Simulation summary

Within PET-OMat-S (machine-learned potential), Ta₄C₂SiGe in P-6m2 is found to have a shear modulus (Hill average) of 111.0 GPa, a Young's modulus (Hill average) of 283.0 GPa, an elastic constant C11 of 307.7 GPa, an elastic constant C12 of 128.9 GPa, an elastic constant C13 of 165.4 GPa and an elastic constant C33 of 364.2 GPa. Within DFT (r2SCAN), BaSr₇Sn₁₆ in Pm is found to have a shear modulus (Hill average) of 14.75 GPa, a Young's modulus (Hill average) of 37.01 GPa, a highest zone-centre vibration of the computed cell of 194.5 cm⁻¹, an energy of mixing from BaSn2 and SrSn2 in the Pnma structure of 9.156 meV/atom, a Poisson's ratio (Hill average) of 0.254 and a longitudinal speed of sound in a polycrystal of 2.881 km/s. Within PET-OMAD-S (machine-learned potential), WN in Pnma is found to have a shear modulus (Hill average) of 185.2 GPa, a Young's modulus (Hill average) of 473.0 GPa, an energy relative to the WC type structure of -98.35 meV/atom, a Poisson's ratio (Hill average) of 0.277, a longitudinal speed of sound in a polycrystal of 6.062 km/s and a transverse speed of sound in a polycrystal of 3.365 km/s. When WN (phase not stated) is measured, the Young's modulus is 390 GPa (single crystal). LaY₂Tl₃Se₆ in C2/m was studied in SevenNet-l3i5 (machine-learned potential), where its shear modulus (Hill average) equals 17.99 GPa, its Young's modulus (Hill average) equals 46.62 GPa, its highest zone-centre vibration of the computed cell equals 157.3 cm⁻¹, its energy of mixing from LaTlSe2 and YTlSe2 in the R-3m structure equals 3.788 meV/atom, its Poisson's ratio (Hill average) equals 0.295 and its longitudinal speed of sound in a polycrystal equals 3.132 km/s. Within PET-MAD-S 1.6 (machine-learned potential), CsZnTlF4 in I4mm is found to have a shear modulus (Hill average) of 9.24 GPa, a Young's modulus (Hill average) of 25.40 GPa, an elastic constant C11 of 66.32 GPa, an elastic constant C12 of 27.01 GPa, an elastic constant C13 of 19.04 GPa and an elastic constant C33 of 47.14 GPa. Cd₅HgSe₄Te₂ in P3m1 was studied in PET-OMat-S (machine-learned potential), where its shear modulus (Hill average) equals 14.08 GPa, its Young's modulus (Hill average) equals 37.80 GPa, its elastic constant C11 equals 59.66 GPa, its elastic constant C12 equals 32.43 GPa, its elastic constant C13 equals 26.92 GPa and its elastic constant C33 equals 66.84 GPa. Within PET-OMAD-S (machine-learned potential), HfCuGa₂ in P4/mmm is found to have a shear modulus (Hill average) of 61.36 GPa, a Young's modulus (Hill average) of 156.9 GPa, an elastic constant C11 of 177.5 GPa, an elastic constant C12 of 89.07 GPa, an elastic constant C13 of 82.30 GPa and an elastic constant C33 of 201.3 GPa. Y₂Al₂Se in R-3m was studied in PET-OMat-S (machine-learned potential), where its shear modulus (Hill average) equals 43.97 GPa, its Young's modulus (Hill average) equals 107.5 GPa, its elastic constant C11 equals 145.5 GPa, its elastic constant C12 equals 43.95 GPa, its elastic constant C13 equals 36.92 GPa and its elastic constant C33 equals 79.57 GPa. Within PET-OMAD-S (machine-learned potential), cubic perovskite BaNbO₃ (at a pressure of 5 GPa) is found to have a shear modulus (Hill average) of 96.90 GPa, a Young's modulus (Hill average) of 250.1 GPa, an elastic constant C11 of 376.4 GPa, an elastic constant C12 of 110.3 GPa, an elastic constant C44 of 78.20 GPa and a Poisson's ratio (Hill average) of 0.290. Within PET-OMAD-S (machine-learned potential), In₃Al₃As₅Sb in Cm is found to have a shear modulus (Hill average) of 27.68 GPa, a Young's modulus (Hill average) of 71.45 GPa, a Poisson's ratio (Hill average) of 0.290, a Vickers hardness (empirical estimate) of 4.180 GPa, a longitudinal speed of sound in a polycrystal of 4.404 km/s and a transverse speed of sound in a polycrystal of 2.393 km/s. Within PET-MAD-S 1.6 (machine-learned potential), CdZnGa₄O₈ in R3m is found to have a shear modulus (Hill average) of 58.20 GPa, a Young's modulus (Hill average) of 157.6 GPa, an elastic constant C11 of 278.6 GPa, an elastic constant C12 of 138.1 GPa, an elastic constant C13 of 124.0 GPa and an elastic constant C33 of 291.2 GPa. Na₃Sr₃Zn₃Bi₂As in Imm2 was studied in PET-OMat-S (machine-learned potential), where its shear modulus (Hill average) equals 14.39 GPa, its Young's modulus (Hill average) equals 36.71 GPa, its highest zone-centre vibration of the computed cell equals 155.1 cm⁻¹, its energy of mixing from NaSrZnBi and NaSrZnAs in the F-43m structure equals -5.641 meV/atom, its Poisson's ratio (Hill average) equals 0.276 and its longitudinal speed of sound in a polycrystal equals 3.075 km/s. HP3-SiS₂ was studied in PET-OMAD-S (machine-learned potential), where its shear modulus (Hill average) equals 14.89 GPa, its Young's modulus (Hill average) equals 36.96 GPa, its elastic constant C11 equals 49.49 GPa, its elastic constant C12 equals -5.27 GPa, its elastic constant C13 equals 26.57 GPa and its elastic constant C33 equals 45.97 GPa. Ag8Sn3Ge in P1 was studied in SevenNet-l3i5 (machine-learned potential), where its shear modulus (Hill average) equals 6.58 GPa, its Young's modulus (Hill average) equals 19.16 GPa, its highest zone-centre vibration of the computed cell equals 115.4 cm⁻¹, its energy of mixing from Ag2Sn and Ag2Ge in the C2/m structure equals 0.118 meV/atom, its Poisson's ratio (Hill average) equals 0.455 and its longitudinal speed of sound in a polycrystal equals 2.993 km/s. Ba₂In₃Ge in R-3m was studied in PET-MAD-S 1.6 (machine-learned potential), where its shear modulus (Hill average) equals 21.14 GPa, its Young's modulus (Hill average) equals 53.15 GPa, its elastic constant C11 equals 66.15 GPa, its elastic constant C12 equals 24.83 GPa, its elastic constant C13 equals 22.38 GPa and its elastic constant C33 equals 57.87 GPa. Within DFT-PBEsol, rock-salt RbH is found to have a shear modulus (Hill average) of 9.13 GPa, a Young's modulus (Hill average) of 22.02 GPa, an elastic constant C11 of 28.37 GPa, an elastic constant C12 of 4.57 GPa, an elastic constant C44 of 7.64 GPa and a highest zone-centre vibration of the computed cell of 579.1 cm⁻¹.